Computed values

| crystal | method | remark | result |
|---|---|---|---|
| the reaction N2H4* + I* → NH2NH* + HI* on Mo(111) | harmonic transition-state theory on rev-vdW-DF2 | this method missed its lab check on barriers | log10 of the forward reaction rate per site in s⁻¹ at unit coverages and 200 °C -9.1; log10 of the forward reaction rate per site in s⁻¹ at unit coverages and 300 °C -4.9; log10 of the forward reaction rate per site in s⁻¹ at unit coverages and 400 °C -2.0; log10 of the reverse reaction rate per site in s⁻¹ at unit coverages and 300 °C 4.7 |
| COOH* → CO* + OH* on Ru(0001) | harmonic transition-state theory on RPBE//rev-vdW-DF2 | - | log10(kf/s⁻¹) at 200 °C 9.4; log10(kf/s⁻¹) at 300 °C 10.2; log10(kf/s⁻¹) at 400 °C 10.7; log10 of the reverse reaction rate per site in s⁻¹ at unit coverages and 300 °C 1.9 |